DFT results

crystal & system & theory & bond length averaged over the stretching bonds [Å] \\
\hline
α-cristobalite SiO2(101) with 4.9 single silanols per nm² & band of the O-H stretch of hydrogen-bonded OH bonded to Si (the higher in wavenumber of 2 such; one mode per cell) at the reacting site before the step In-O-H* + HfCl4 → In-O-HfCl3* + HCl (earlier: InMe3 binds at O-H and loses Me as CH4, then H2O replaces the grafted group's Me with OH, releasing CH4 (twice)), 1.6 nm² cell & PBEsol & 1.011 \\